Simulation summary

Compound  Space group  Functional  Result
Co$_3$Al$_2$Ge$_2$  No. 166  r²SCAN  minimum Grüneisen parameter of zone-center modes above 50 cm⁻¹ 1.42; Gruneisen parameter of the highest-frequency Gamma-point phonon 1.74; dω/dP of the highest-frequency Γ-point mode 3.81 cm⁻¹ per GPa; highest Γ-point phonon frequency without LO–TO splitting 368 cm-1; pressure-induced shift rate of the highest-frequency Raman peak 3.81 cm⁻¹ per GPa; bulk modulus B under hydrostatic conditions 168 GPa
Ni2AlGe2  P3m1  r2SCAN+rVV10  minimum Grüneisen parameter of zone-center modes above 50 cm⁻¹ 1.52; Gruneisen parameter of the highest-frequency Gamma-point phonon 2.08; pressure-induced shift rate of the highest-frequency Raman peak 5.00 cm⁻¹ per GPa; dω/dP of the highest-frequency Γ-point mode 5.00 cm⁻¹ per GPa; highest Γ-point phonon frequency without LO–TO splitting 342 cm-1; bulk modulus B under hydrostatic conditions 142 GPa